Computed values

reaction Mo(CH2CHCH2)Cp(CO)2* → MoCp(CO)2* + CH2CHCH2* on Mo(321) precovered with 1.8 (Cp) per nm², 1.67 nm² cell; RPBE//rev-vdW-DF2 (remark: the barrier may be far too high, as the path may not begin at the reactant's lowest pose; DFT didn't follow the whole path); transition-state energy relative to the gas-phase reactant: -0.71 eV
(CH3)2NNH2(ads) → N(CH3)2(ads) + NH2(ads) on EtCp-precovered Rh(111) (1.9 (EtCp) per nm²), 1.57 nm² cell; optB88-vdW//rev-vdW-DF2 (remark: the same calculation in rev-vdW-DF2 missed its lab check on clean surfaces' barriers; any barrier to entering the layer is left out); transition-state energy relative to the gas-phase reactant: -1.00 eV
the reaction Ru(C2H5)Cp(CO)2* → Ru(C2H5)(CO)2* + (Cp)* on Ru(0001) precovered with 3.1 C2H5 per nm², 1.59 nm² cell; rev-vdW-DF2 (remark: this method missed its lab check on clean surfaces' barriers; the barrier may be too high, as the path starts above the reactants' lowest state; the path may rise further; any barrier to entering the layer is left out; only an estimate, as no saddle converged); transition-state energy relative to the gas-phase reactant: -1.95 eV
reaction Ir(EtCp)(CO)2* → Ir(cyclo[C(CHCH3)CHCHCHCH])(CO)2* + H* on Ir(111) precovered with 5.6 CO per nm², 1.61 nm² cell; r2SCAN+rVV10//rev-vdW-DF2 (remark: the same calculation in rev-vdW-DF2 missed its lab check on clean surfaces' barriers; any barrier to entering the layer is left out); transition-state energy relative to the gas-phase reactant: -2.53 eV